- zinc-blende aluminium arsenide, Sn atom occupying an Al lattice site (Sn_Al), q = +1, no scattering by free electrons or holes: PBEsol (partly with r2SCAN force constants) + T-matrix and Boltzmann transport (remark: the same calculation in r2SCAN missed its lab check on dopants that give free carriers; the defect's scattering is probably a little low) κph (T = 300 K, n_def = 1 × 10¹⁷ cm⁻³) 70.4 W m-1 K-1, kL (300 K, defect conc. 1e18 cm⁻³) 68.8 W m-1 K-1, κL at 300 K with 1 × 10¹⁹ defects/cm³ 58.5 W m-1 K-1, lattice thermal conductivity at 300 K for a defect concentration of 1 × 10²⁰ cm⁻³ 32.7 W m-1 K-1, phonon thermal conductivity at 300 K and a defect density of 1 × 10²¹ cm⁻³ 12.5 W m-1 K-1
- P solute at the bcc Mo Σ17(530)[001] STGB, interstitial segregant, 3.46 atoms/nm² of boundary: LAK + Landauer transport (remark: the same calculation in r2SCAN missed its lab check on pure metals' clean boundaries; the solute changed the boundary's structure; may not be converged) change in specific resistance relative to the clean grain boundary 0.083 fΩ m², area-specific resistance 1.02 fΩ m², average probability of electron reflection 54.1 %, Landauer conductance per unit cross-sectional area 0.5307 ×10¹⁵ S/m²
- amorphous ternary oxide containing indium and zinc in a mole ratio of 2 to 1, In atom (bonded to 6 O; 2.95 Å from the defect) at interstitial H (charge -1; as a hydroxyl; nearest metals In at 2.5 Å, Zn at 2.6 Å, In at 2.7 Å, In at 2.9 Å and In at 2.9 Å): DFT-r2SCAN (remark: not checked against measurements; a learned potential made the glass; it may ionize in a larger cell; metals trap two of the electrons, and in HSE06 such forms are almost never as stable as charge +1; includes a lasting rearrangement of the glass; without the cell's charged background, about 0.2 eV higher per unit of positive charge; with the core hole its sign may differ) initial-state indium 1s core-electron binding energy minus its mean value in the film without defects 0.32 eV, initial-state indium 1s core-electron binding energy minus that of the same atom without the defect -0.13 eV
- aqueous species ZrF(OH)2(H2O)4⁺, pentagonal dipyramidal, spin singlet: B3LYP-D4/C-PCM with 12 explicit outer waters mean bond length ⟨Zr–F⟩ 1.997 Å, mean Zr–OH bond distance 2.049 Å, mean Zr–O(aqua) distance 2.324 Å, number of H-bonds donated by the solute to the outer waters 10, H-bond count with outer waters (solute as acceptor) 4